Calculated properties

SrBr2 in Pnma | r2SCAN+rVV10 | calculated minimum direct energy gap 5.02 eV